* Ag8Al [I4/mmm], (001) surface, 4.1-Å-thick slab: SG4 (remark: doubtful: it includes the strain energy of another functional's geometry) surface energy γ 1.17 J m-2
* ScPt2Si [Cmcm], (110) surface, 6.9-Å-thick slab: SevenNet-0 (machine-learned potential) surface energy γ 1.31 J m-2